Computed values

[Zr(C9H6NO)(OH)3(H2O)] in water, octahedral, singlet, ligand bound by 1 phenolic O and 1 ring N; ligand, in any protonation state: 8-hydroxyquinolinate
functional: B3LYP-D4/C-PCM with 12 explicit outer waters
mean Zr–O(phenolic) bond length: 2.174 angstrom
d_av(Zr–N_ring): 2.389 angstrom
average Zr–O(hydroxide) bond length: 2.019 angstrom
average Zr–O_w bond distance: 2.276 angstrom
total number of HBs donated to the outer solvating waters: 5
n_HB accepted from outer-shell waters: 6